Computed values

With r2SCAN-D4//ωB97X-D3(BJ), we obtain for the gas-phase dissociative electron attachment e⁻ + SbH2(OEt) → SbH(OEt)⁻ + H (remark: not checked against measurements) a thermochemical threshold energy at 0 K of 1.50 eV.